| Compound | Space group | Case | Functional | Theoretical band gap [eV] |
|---|---|---|---|---|
| Pt2NiPdSi2 | P-4m2 | 1 + 1 superlattice | DFT (LDA) | 0.00 |